DFT results

MACE-MPA-0 (machine-learned potential) predicts that a neutral Li interstitial in HfGe3O8 (P2/m) (48-atom cell, from the pure elements) has a ΔEf of -1.6 eV. DFT-PBEsol gives Zn substituting for Si (next to 5 Ir and 4 Ta) in TaIrSi (P21/m) (1 in 12) a D(E) averaged from about 0.4 eV below to about 0.4 eV above EF of 0.432 states/eV per atom. r2SCAN+rVV10 predicts that Sr substituting for La in LaGe2NbO8 (I-4, no. 82) (1-in-4 replacement) (remark: doubtful) has a M_tot per cell of 0.271 μ_B and a maximum atom-resolved spin moment of 0.014 μ_B. DFT-r2SCAN predicts that a neutral Sb-on-Bi antisite defect in IrBiSb (P-1, no. 2) (supercell size: 36 atoms) has a theoretical energy gap between occupied and unoccupied states of 0.155 eV.